Crystal	System	Functional	Remark	Energy of the switched state referenced to the as-built state, dopants staying on the same sites [meV per formula unit]	Spontaneous polarization Ps (half the switched charge along c) [μC cm⁻²]
non-centrosymmetric orthorhombic Pca21 ZrO2 with Se on 3.12% of the anion positions	stress-free, Zr32O62Se2 cell, uniform polarization reversal through the tetragonal structure	r2SCAN+rVV10	not checked against measurements; the tetragonal structure is no minimum here, so the path may pass by others	0.0	62.9
polar orthorhombic (Pca21) Hf0.25Zr0.75O2 with Ti on 6.25% of the cation sites	stress-free, one quasi-random Zr23Hf7Ti2O64 cell, uniform polarization reversal with the polar and spacer layers swapping roles	r2SCAN+rVV10	not checked against measurements	0.6	52.9
polar orthorhombic HfO2 whose cation sites are 12.5% Al and 6.25% Si, with 3.12% of the O sites vacant to compensate	stress-free, one quasi-random Hf26Al4Si2O62 cell, uniform polarization reversal with the polar and spacer layers swapping roles	DFT-LDA	not checked against measurements; includes an atom's hop to another site	-31.7	42.3
polar orthorhombic (Pca21) HfO2 with Ce on 12.5% of the cation sites	(111) film at +2% biaxial strain, one quasi-random Hf28Ce4O64 cell, uniform polarization reversal with the polar and spacer layers swapping roles	GGA-PBEsol	not checked against measurements	5.7	44.1
polar Pca2₁ phase of ZrO2 with 3.12 cat.% Mg and 6.25 cat.% Ta	stress-free, one quasi-random Zr29Ta2MgO64 cell, uniform polarization reversal with the polar and spacer layers swapping roles	GGA-PBEsol	not checked against measurements	-1.1	54.1
polar o-ZrO2 co-doped with cation-site Y (6.25%) and anion-site H (3.12%)	stress-free, one quasi-random Zr30Y2O62H2 cell, uniform polarization reversal with the polar and spacer layers swapping roles	DFT-LDA	not checked against measurements	24.9	53.3
polar Pca2₁ HfO2 containing Pr on 6.25% of cation sites together with compensating O-site vacancies on 1.56% of O sites	stress-free, one quasi-random Hf30Pr2O63 cell, uniform polarization reversal with the polar and spacer layers swapping roles	r2SCAN+rVV10	not checked against measurements	26.2	48.0
polar Pca2₁ phase of Hf0.5Zr0.5O2 with 3.12 cat.% Y and 3.12 cat.% P	stress-free, one quasi-random Hf15Zr15YPO64 cell, uniform polarization reversal with the polar and spacer layers swapping roles	r²SCAN	not checked against measurements	26.4	45.9
polar Pca2₁ phase of ZrO2 with 6.25 cat.% La and 6.25 cat.% Ta	(001) film at +2% biaxial strain, one quasi-random Zr28La2Ta2O64 cell, uniform polarization reversal through the tetragonal structure	GGA-PBEsol	not checked against measurements; the tetragonal structure is distorted	-6.5	43.2
polar Pca2₁ phase of ZrO2 with 3.12 cat.% Si and 3.12 cat.% Ce	stress-free, one quasi-random Zr30SiCeO64 cell, uniform polarization reversal through the tetragonal structure	r²SCAN	not checked against measurements	-12.8	39.0